- YCu4Al2 (I4/mmm, tetragonal), -3.6% biaxial strain in the (001) plane, other dimensions held: r2SCAN average nearest-neighbor distance 2.452 angstrom, shortest bond length from Cu to its first coordination sphere 2.346 angstrom, largest Cu–ligand distance in the first coordination shell 3.045 angstrom